Simulation summary

| Compound | System | Functional | Remark | Result |
|---|---|---|---|---|
| β-Si3N4(0001) with 6.0 NH2 and 6.0 NH per nm² | band of the C-H stretch of CH bonded to two C and Hf (5 modes per cell) at the reacting site after the step N-H* + HfCp(NMe2)3 → N-Hf(C5H5)(NMe2)2* + HNMe2, 1.5 nm² cell | GGA-PBEsol | not checked against measurements; the product may have lower forms; rough, from few k-points | sum of the two in-plane components of the infrared intensity per cell 5.9 km/mol |
| otherwise H-covered Si(001)-2×1 | band of the rock of NH2 bonded to Ge (one mode per cell) at the reacting site after the step NH3(g) → NH2* + H* (at the two atoms of one dimer (bare Ge and bare Ge)), 2.4 nm² cell | rev-vdW-DF2 | not checked against measurements; the product may have lower forms | surface-normal component of the infrared intensity per cell 0.0 km/mol |
| alpha-cristobalite SiO2 (101) surface carrying 4.9 × 10¹⁴ single silanols/cm² | band of the wag of NH2 bonded to Mo (mixed with the Mo-N stretch of NH2 bonded to Mo; one mode per cell) at the reacting site after the step O-MoCl4* + NH3 → O-MoCl3(NH2)* + HCl (earlier: MoCl5 binds at O-H and loses Cl as HCl), 1.6 nm² per periodic cell | r²SCAN+rVV10 | not checked against measurements; the product may have lower forms; less sure, as it couples to atoms that were held | surface-normal component of the infrared intensity per cell 39 km/mol |
| (-111) facet of monoclinic HfO2 hydroxylated to 2.3 terminal and 2.3 bridging OH sites per nm² | band of the bend of OH bonded to two Hf (the highest in wavenumber of 4 such; one mode per cell) at the reacting site after the step O-H* + SiMe3(NMe2) → O-SiMe3* + HNMe2, 1.3 nm² per periodic cell | rev-vdW-DF2 | not checked against measurements; the product may have lower forms | surface-normal component of the infrared intensity per cell 1.3 km/mol |
| clean Si0.25Ge0.75(001)-2×1 | band of the bend of SiH bonded to two Ge and Si (2 modes per cell) at the reacting site after the step GeH4(g) → GeH3* + H* (at the two atoms of one dimer (bare Si and bare Si)), 2.5 nm² per periodic cell | GGA-PBEsol | not checked against measurements; the product may have lower forms | surface-normal component of the infrared intensity per cell 0.3 km/mol |
| clean (2 × 1) Ge(001) surface | band of the antisymmetric deformation of SiH3 bonded to Si (2 modes per cell) at the reacting site after the step Si2H6(g) → Si2H5* + H* (at neighbouring atoms of two dimers in one row (bare Ge and bare Ge)), 2.6 nm² per periodic cell | r²SCAN+rVV10 | not checked against measurements; this method's intensities are noisy on Si and Ge, and weak ones by twofold or more; the product may have lower forms | surface-normal component of the infrared intensity per cell 50 km/mol |